DFT results

crystal; symmetry; case; theory; remark; result
PtInF₆; P1̄, no. 2; at 300 K; r2SCAN; -; "median speed (heat carriers along the best direction) 2.0 km/s; median lifetime (heat carriers along the best direction) 6.3 ps"
AgCu₂PS₄; I4̄2m, no. 121; CB electrons; r²SCAN + SOC; -; "Seebeck coefficient at 900 K (doping 1e+18 per cm³) -651 μV/K; Seebeck coefficient at 900 K (doping 1e+19 per cm³) -456 μV/K; Seebeck coefficient at 900 K (doping 1e+20 per cm³) -280 μV/K; Seebeck coefficient at 900 K (doping 1e+21 per cm³) -142 μV/K"
Sb₂Se₂S; R3m, no. 160; holes; HSE06 + SOC; -; "Seebeck coefficient at 300 K (doping 1e+18 per cm³) 437 μV/K; Seebeck coefficient at 300 K (doping 1e+19 per cm³) 256 μV/K; Seebeck coefficient at 300 K (doping 1e+20 per cm³) 152 μV/K; Seebeck coefficient at 300 K (doping 1e+21 per cm³) 52 μV/K"
HgGeTe; P3m1, no. 156; -; r²SCAN+rVV10; -; "rms displacement at 298 K (Hg, c) 0.133 Å; rms displacement at 298 K (Hg, perpendicular to c) 0.149 Å; rms displacement at 298 K (Ge, c) 0.142 Å; rms displacement at 298 K (Ge, perpendicular to c) 0.130 Å; rms displacement at 298 K (Te, c) 0.135 Å; rms displacement at 298 K (Te, perpendicular to c) 0.114 Å"
magnesium thioaluminate (MgAl₂S₄); R3̄m, no. 166; CB electrons; r²SCAN + SOC; -; "Seebeck coefficient at 300 K (doping 1e+18 per cm³) -558 μV/K; Seebeck coefficient at 300 K (doping 1e+19 per cm³) -362 μV/K; Seebeck coefficient at 300 K (doping 1e+20 per cm³) -184 μV/K; Seebeck coefficient at 300 K (doping 1e+21 per cm³) -62 μV/K"
AgSbSeS; R3m, no. 160; -; r²SCAN+rVV10; without LO-TO splitting; highest zone-center phonon frequency 237 cm-1
digallium trisulfide (Ga₂S₃); Imm2, no. 44; at 600 K; r2SCAN; -; "lattice thermal conductivity 6.1 W/(m K); isotopically pure lattice thermal conductivity 6.1 W/(m K); lattice thermal conductivity in 100 nm grains 4.1 W/(m K); lattice thermal diffusivity 3.3 mm²/s; isochoric heat capacity 1.83 MJ/(m³ K); heat capacity weighted anharmonic linewidth percent of frequency 2.3"
V₂MoF₈; C2/m, no. 12; -; r²SCAN+U; -; "rms displacement at 298 K (V, a) 0.083 Å; rms displacement at 298 K (V, b) 0.079 Å; rms displacement at 298 K (V, c) 0.077 Å; rms displacement at 298 K (Mo, a) 0.078 Å; rms displacement at 298 K (Mo, b) 0.068 Å; rms displacement at 298 K (Mo, c) 0.096 Å"